Simulation summary

Co$_{2}$Cr (space group Cmcm), (001)-plane biaxial strain: -2% by r²SCAN-L -> average DOS within approximately ±0.2 eV of the Fermi level 1.125 states/eV per atom
RbCsO6 (space group Cmmm) by rMS-RPBEl -> average DOS within approximately ±0.2 eV of the Fermi level 1.595 states/eV per atom
Rh$_{7}$Sn$_{3}$ (space group C2/m), +1.5% [010] uniaxial strain by GGA-PBEsol -> average DOS within approximately ±0.2 eV of the Fermi level 0.690 states/eV per atom, energy relative to the unstrained structure 1.764 meV per atom, longitudinal stress in uniaxial tension (+) or compression (−) 2.454 GPa
BiPb$_{2}$Se$_{6}$Ti (space group R$\bar{3}$), -3% biaxial strain in (0001), no Poisson relaxation by r²SCAN -> average DOS within approximately ±0.2 eV of the Fermi level 0.463 states/eV per atom, energy relative to the unstrained structure 15.62 meV per atom, mean biaxial stress (tension positive) -2.937 GPa
AsGeLa$_{4}$Te$_{2}$ (space group P2/m), (010)-plane biaxial strain: -1% by r²SCAN -> average DOS within approximately ±0.2 eV of the Fermi level 0.321 states/eV per atom, energy relative to the unstrained structure 2.363 meV per atom, mean biaxial stress (tension positive) -1.196 GPa
C$_{4}$HfW$_{2}$Zr (space group C2/m), constrained to the ZrW$_{2}$TaC$_{4}$ lattice by GGA-PBEsol -> average DOS within approximately ±0.2 eV of the Fermi level 0.283 states/eV per atom
D022 VAl3 (space group I4/mmm), +1% biaxial strain in the (110) plane by GGA-PBEsol -> average DOS within approximately ±0.2 eV of the Fermi level 0.257 states/eV per atom, ⟨v$_{F}$⟩ 1.996 10⁵ m/s, energy relative to the unstrained structure 2.849 meV per atom, mean biaxial stress (tension positive) 3.170 GPa
Mn2Ir3Ge (space group P-3m1), at 6 GPa by rVV10 -> average DOS within approximately ±0.2 eV of the Fermi level 0.392 states/eV per atom, spin polarisation in the vicinity of the Fermi level 59.51 %, maximum atom-resolved spin moment 3.515 μ_B
Al$_{2}$CoIr (space group P4/mmm) by HSEsol -> average DOS within approximately ±0.2 eV of the Fermi level 0.160 states/eV per atom, spin polarisation in the vicinity of the Fermi level 24.95 %, maximum atom-resolved spin moment 0.834 μ_B
AuC$_{2}$GeMo$_{4}$ (space group P$\bar{6}$m2) by HISS -> average DOS within approximately ±0.2 eV of the Fermi level 0.377 states/eV per atom
Ge$_{2}$Hf$_{3}$ (space group P4/mbm), (001)-plane biaxial strain: -2.4% by SG4 -> average DOS within approximately ±0.2 eV of the Fermi level 0.667 states/eV per atom, energy relative to the unstrained structure 17.60 meV per atom, mean biaxial stress (tension positive) -6.684 GPa
MgScIr4 (space group F-43m), +0.5% uniaxial strain along [111] by r²SCAN -> average DOS within approximately ±0.2 eV of the Fermi level 0.849 states/eV per atom, energy relative to the unstrained structure 0.367 meV per atom, longitudinal stress in uniaxial tension (+) or compression (−) 1.428 GPa